{"compound": "HfVPd₆", "space_group": "P4/mmm, tetragonal", "method": "DFT-r2SCAN", "ρ × λ (worst axis) [×10⁻¹⁶ Ω m²]": 27.8, "current spin polarisation P [%]": -6}
{"compound": "CuAgAu₂", "space_group": "Pmm2, orthorhombic", "method": "DFT-r2SCAN", "ρ × λ (worst axis) [×10⁻¹⁶ Ω m²]": 10.1}
{"compound": "CaRh12B6", "space_group": "R-3m", "method": "DFT-r2SCAN", "ρ × λ (worst axis) [×10⁻¹⁶ Ω m²]": 14.6}
{"compound": "Y₃Co₂Ag", "space_group": "P4/mmm, tetragonal", "method": "DFT-r2SCAN", "ρ × λ (worst axis) [×10⁻¹⁶ Ω m²]": 51.6}
{"compound": "ScGaSi", "space_group": "Cmcm, orthorhombic", "method": "DFT-r2SCAN", "ρ × λ (worst axis) [×10⁻¹⁶ Ω m²]": 19.9}
{"compound": "MgPd₇Cu₄", "space_group": "P1̄, triclinic", "method": "DFT-r2SCAN", "ρ × λ (worst axis) [×10⁻¹⁶ Ω m²]": 21.4}
{"compound": "Hf₂ZrFe₃", "space_group": "P4/mmm, tetragonal", "method": "DFT-r2SCAN", "ρ × λ (worst axis) [×10⁻¹⁶ Ω m²]": 33.8}
{"compound": "Mg4Au3As", "space_group": "R-3m", "method": "DFT-r2SCAN", "ρ × λ (worst axis) [×10⁻¹⁶ Ω m²]": 13.0}